RbTlCu2H4 (F-43m), on the lattice of RbKCu2H4 / DFT-HSE06 / average electron effective mass: 0.40 m0
Ba2Bi2O7 (C2/m) / revTPSS / calculated Eg^dir: 1.526 eV
NbW4Mo5 (P4/mmm), -2% uniaxial strain along [001] / DFT-PBEsol / average volume per atom: 16 Å3/atom
BaIrSiO6 (P312) / TM / average DOS within approximately ±0.2 eV of the Fermi level: 0.373 states/eV per atom / spin polarization near EF: 38.43 % / largest local magnetic moment (spin contribution): 1.336 Bohr magnetons
Rb4OsO4 (C2/m) / HSEsol / magnetic moment: 0.2 μB/atom
Zr2SnSe6 (P-31m) / PET-OMat-S+D3(BJ) (machine-learned potential) (remark: without LO-TO splitting) / top zone-centre optical mode: 247 cm-1
C10H8N2S2 (P2_1/c), at 4 GPa / GW (G0W0@r²SCAN) / calculated Eg^dir: 4.233 eV
Cd6SSe2Te3 (Pmm2) / PET-OMAD-S (machine-learned potential) (remark: without LO-TO splitting) / top zone-centre optical mode: 258 cm-1
Ti4MnSe8 (C2/m) / PET-OMat-S (machine-learned potential) / heat of formation: -1.1 eV/atom
PbH3F (Pnma) / rev-vdW-DF2 (remark: doubtful) / hole conductivity effective mass (directional harmonic mean): 7.589 m0
AlGaN2 (P3m1) / DFT-r2SCAN / average electron effective mass: 0.24 m0
LaIr2Zn2 (I4/mmm) / DFT-PBEsol / average volume per atom: 18 Å3/atom